Simulation summary

Q: What does r2SCAN give for a neutral O interstitial in In2Ga3Al3Sb8 (P1) (32-atom cell, from the pure elements)?
A: The E$_{form}$ is -2.28 eV.

Task: estimate the PET-OMAD-S (machine-learned potential) result for a neutral Ti-site vacancy (site 8 of 8) in Ti$_{2}$PtNiGe$_{2}$ (Pm) (48-atom cell, from the pure elements).
Answer: E$_{form}$ 3.82 eV

Q: What does PET-MAD-S 1.6 (machine-learned potential) give for a neutral Ga vacancy (site 3 of 5) in Ga5N2P2Sb (Cm) (30-atom cell, from the pure elements)?
A: The E$_{form}$ is 3.23 eV.

Task: estimate the LDA result for neutral antisite Ca on the Mo sublattice in CaMo$_{2}$Ge$_{2}$C (P4/mmm) (24-atom cell, from the pure elements) (remark: doubtful: it includes the strain energy of another functional's geometry).
Answer: E$_{form}$ 1.28 eV

Q: What does LDA give for neutral antisite As on the Cd sublattice in CdPbAs$_{2}$ (I-42d) (32-atom cell, from the pure elements) (remark: doubtful: it includes the strain energy of another functional's geometry)?
A: The E$_{form}$ is 1.29 eV.

Task: estimate the PBEsol result for a neutral Te-site vacancy in SrAg$_{2}$Te$_{2}$ (I4/mmm) (25-atom cell, from the pure elements).
Answer: E$_{form}$ 1.68 eV

Task: estimate the OFR2 result for a neutral Si-site vacancy (next to 2 Hf, 6 Ni and 1 Ti) in Hf$_{2}$TiNi$_{4}$Si$_{4}$ (Immm) (33-atom cell, from the pure elements) (remark: doubtful: it includes the strain energy of another functional's geometry).
Answer: E$_{form}$ 3.63 eV

Q: What does PBEsol give for a neutral F-site vacancy (site 1 of 3) in BaMo$_{2}$F$_{8}$ (Immm) (33-atom cell, from the pure elements) (remark: not the ground state)?
A: The E$_{form}$ is 5.29 eV.

Task: estimate the LDA result for a neutral In-site vacancy in Mg$_{6}$In$_{2}$N (Fm-3m) (72-atom cell, from the pure elements) (remark: doubtful: it includes the strain energy of another functional's geometry).
Answer: E$_{form}$ 0.83 eV

Task: estimate the PET-OMat-S (machine-learned potential) result for a neutral Sr-site vacancy (site 2 of 2) in Sr$_{2}$Au$_{3}$Ag (Cm) (24-atom cell, from the pure elements).
Answer: E$_{form}$ 2.58 eV

Task: estimate the r²SCAN+SOC result for the neutral H interstitial in TaIr$_{7}$ (Fm-3m) (32-atom cell, Ir-rich).
Answer: E$_{form}$ 0.97 eV

Q: What does HSE06+D3(BJ) give for a neutral O vacancy in CaH2O2 (P-3m1) (45-atom cell, from the pure elements) (remark: doubtful: it includes the strain energy of another functional's geometry)?
A: The E$_{form}$ is 4.25 eV.

Task: estimate the r²SCAN+rVV10 result for a neutral F-site vacancy in CsFeGaF$_{6}$ (P312) (27-atom cell, from the pure elements) (remark: doubtful: it includes the strain energy of another functional's geometry).
Answer: E$_{form}$ 5.28 eV

Q: What does r2SCAN give for neutral antisite Pb on the Se sublattice (next to 2 Cd and 4 Sn) in PbCdSn$_{2}$Se$_{4}$ (Pmmm) (32-atom cell, from the pure elements) (remark: doubtful)?
A: The E$_{form}$ is 2.11 eV.

Q: What does r2SCAN give for the neutral H interstitial in Hf$_{2}$Rh$_{6}$C (Fm-3m) (36-atom cell, from the pure elements)?
A: The E$_{form}$ is 0.35 eV.

Task: estimate the MACE-MPA-0 (machine-learned potential) result for a neutral As-site vacancy (site 1 of 2) in ordered Ga$_{0.5}$Al$_{0.5}$As$_{0.75}$Sb$_{0.25}$ (Cmm2) (32-atom cell, from the pure elements).
Answer: E$_{form}$ 2.69 eV

Task: estimate the r²SCAN+rVV10 result for neutral antisite Sn on the In sublattice in Sr$_{3}$PtIn$_{3}$Sn$_{2}$ (P31m) (27-atom cell, from the pure elements) (remark: doubtful: it includes the strain energy of another functional's geometry).
Answer: E$_{form}$ 0.03 eV

Q: What does MACE-MPA-0 (machine-learned potential) give for a neutral Ga-site vacancy (site 1 of 5) in Ga$_{5}$AlN$_{6}$ (Pm) (24-atom cell, from the pure elements)?
A: The E$_{form}$ is 7.28 eV.

Q: What does LDA give for a neutral In-site vacancy (site 2 of 2) in ordered In$_{0.75}$Ga$_{0.25}$Sb (I-42m) (40-atom cell, from the pure elements) (remark: doubtful: it includes the strain energy of another functional's geometry)?
A: The E$_{form}$ is 2.52 eV.

Task: estimate the HSE06 result for neutral antisite Ga on the Zr sublattice in LaZr$_{2}$Ga$_{2}$ (I4/mmm) (25-atom cell, from the pure elements) (remark: doubtful: it includes the strain energy of another functional's geometry).
Answer: E$_{form}$ -0.81 eV

Task: estimate the PET-OMAD-S (machine-learned potential) result for a neutral S-site vacancy (site 2 of 3) in Sc$_{8}$P$_{3}$S$_{4}$ (C2/m) (30-atom cell, from the pure elements).
Answer: E$_{form}$ 5.02 eV

Task: estimate the HSE06 result for a neutral Cl-site vacancy in TlO$_{3}$Cl (R3m) (35-atom cell, from the pure elements) (remark: doubtful: it includes the strain energy of another functional's geometry).
Answer: E$_{form}$ 4.73 eV

Task: estimate the SCAN+rVV10 result for neutral interstitial Ge in Ge$_{5}$C (P-3m1) (36-atom cell, Ge-rich) (remark: doubtful: it includes the strain energy of another functional's geometry).
Answer: E$_{form}$ 1.17 eV

Task: estimate the r2SCAN result for neutral antisite Al on the vanadium sublattice in V$_{2}$Al$_{3}$ (C2/m) (30-atom cell, V-rich).
Answer: E$_{form}$ 1.19 eV